{"compound": "orthorhombic TiGe2(010)/cubic PbS(111) contact", "method": "r2SCAN+rVV10 with HSE06 band edges", "remark": "this method failed a lab check: a barrier's change between two metals on one substrate", "barrier height ΦBp [eV]": 0.00733}
{"compound": "Y3Ir in contact with HfO2", "method": "r2SCAN with HSE06 band edges", "remark": "a learned potential made the glass; doubtful", "barrier height ΦBp [eV]": 4.58}
{"compound": "Y0.6Ge0.4O1.24N0.31 on 4H-SiC", "method": "r2SCAN with hybrid band edges", "remark": "a learned potential made the glass", "ΔEv (barrier for holes) [eV]": 1.56}
{"compound": "PtSn in contact with HfO2", "method": "r2SCAN with HSE06 band edges", "remark": "a learned potential made the glass; doubtful", "barrier height ΦBp [eV]": 3.44}